Simulation summary

1. Ni2Cu2O5 in C2/m: r2SCAN+U formation energy per atom -0.9 eV/atom
2. triclinic WO3, (010) face: r²SCAN E_surf 0.7 J/m2
3. Bi2RuO6 in P-1, (100) surface: r²SCAN (remark: may be polar) E_surf 0.7 J/m2
4. Li2Y2Ge2Mo9O24 in R3m: r2SCAN+rVV10 bulk elastic modulus 90 GPa
5. ZrSc4N2 in P6_3/mmc: r²SCAN (remark: the magnetic order is undecided) maximum magnetic moment on an individual atom 0.34 μB, magnetization 0.08 T, magnitude of the spin polarization at the Fermi level 14 %, FM stabilisation energy against the most favourable competing order 0.0 meV per magnetic atom
6. InScBa2Se5 in Cmc2_1: r²SCAN magnetic moment per atom 0.0 μB per atom
7. HgAgK2AsSe in P-3m1, (11-28) face: r2SCAN+rVV10 ionisation energy 3.9 eV
8. MoMn2C in Pnma, double counting: fixed, bands: pbesol, kelvin: 600: PBEsol+DMFT at 600 K with a fixed double counting, paramagnetic DMFT gap in the paramagnetic phase 0.0 eV, DMFT mass enhancement 1/Z 1.90, γ_DMFT per f.u. 16.1 mJ/(mol K²), largest long-lived local moment along one axis in paramagnetic DMFT 0.80 μB, maximum instantaneous local moment along a single axis (DMFT) 2.19 μB
9. TiNb2O3 in P4/mmm: r2SCAN+U magnetic moment per atom 0.0 μB per atom
10. Nb3GaN6 in P2_1/m: r²SCAN calculated density 6.67 g/cm^3, ΔE vs. competing phases 73 meV per atom, cohesion energy 6.00 eV/atom
11. CdCo2NbP3 in P3m1: r2SCAN+rVV10 magnetic moment per atom 0.0 μB per atom
12. HgLi4S3 in Amm2: PBEsol with ACBN0's U's average p-shell U value of the most electronegative anion from the ACBN0 functional 5.1 eV